Simulation summary

Compound  Space group  Case  Functional  Remark  Result  expt.
ZnP₄O₁₁ (zinc ultraphosphate)  P-1, #2  (0 1 0)-oriented surface, O-terminated, with O, 2 O, P, PO, P and O beneath  r2SCAN  -  energy of occupied surface states above the valence band maximum 0.89 eV; lowest empty surface level below the bottom of the conduction band 1.52 eV; half the trace of the surface stress tensor (tensile positive) 0.5 N/m  -
Ag₂AsCuO₄  P1, #1  Ni substituting for Cu, in the growth environment that most promotes this defect  r²SCAN with HSE06 band edges  further charges may be stable  defect formation energy at mid-gap 0.61 eV  -
AcIZn  P-3m1, #164  -  r²SCAN+rVV10  -  calculated energy band gap of an isolated layer 0.05 eV; calculated lowest single-layer direct bandgap 0.29 eV; calculated single-layer band gap including spin-orbit interaction 0.00 eV  -
Cs₂O₉P₂U  Pmmn, #59  native Cs interstitial  r²SCAN with HSE06 band edges  further charges may be stable  (+1/0) donor level above the valence band 3.01 eV; (+1/0) donor level below the conduction band 1.34 eV  -
Ga₂Lu (1 0 3)  Imma, #74  Lu-terminated, with 2 Ga beneath  r2SCAN  -  work function Φ 4.06 eV  -
Cu₂MgS₄Si  I-42m, #121  F substituting for S, in the growth environment that most promotes this defect  r²SCAN with HSE06 band edges  -  defect formation energy at mid-gap 2.29 eV  -
4H-carborundum  -  Be substituting for C, position 2a, x/a = 0, y/b = 0, z/c = 0.19  HSE06  further charges may be stable  (0/−1) acceptor level above the valence band 1.70 eV; (0/−1) acceptor level below the conduction band 1.44 eV; (−1/−2) double acceptor level above the valence band 2.25 eV; (−1/−2) double acceptor level below the conduction band 0.89 eV  SiC (phase not stated): defect level above the valence band 0.6 eV (3e+17 carriers per cm³, for Be, 100 to 400 K, acceptor, electrical measurements), defect level above the valence band 0.42 eV (8e+16 carriers per cm³, for Be, 100 to 400 K, acceptor, electrical measurements), defect level above the valence band 0.42 eV (for Be, Hall mobility, acceptor, one of two levels of double acceptor, simplified analysis, Hall measurements), defect level above the valence band 0.6 eV (for Be, Hall mobility, acceptor, one of two levels of double acceptor, simplified analysis, Hall measurements)
KScMo2O8  P-3m1  (10-10) surface, ending in O (out of MoO2) over MoO (out of MoO2) and 2 O, from the bulk band edges  r2SCAN  -  EA 5.33 eV  -